Calculated properties

tetragonal MnCuRb2Cl6 [P42/mnm, no. 136]; PBE; magnetic moment per atom: 0.40 Bohr magnetons per atom
Bi4Fe3SbO13 [R3m]; a learned potential, on a structure that the potential relaxed and DFT didn't; volume of the MLFF-optimized structure without DFT optimization: 12.87 Å³ per atom; MLFF formation energy E_form of the MLFF-optimised structure without DFT re-optimisation: -1.362 eV atom⁻¹; MLIP energy above competing phases (MLIP-relaxed structure, no DFT relaxation): 125 meV/atom
monoclinic AlCrO4H2 [Pc, no. 7]; PBE; formation enthalpy: -1.94 eV atom⁻¹
Cu2ZnSnS4 [I-4]; r2SCAN+rVV10; density: 4.66 g/cm^3; E_compound − E_competing phases: 4 meV/atom; cohesive energy: 3.79 eV atom⁻¹ [experiment: density = 4.61 g/cm³ (tetragonal)]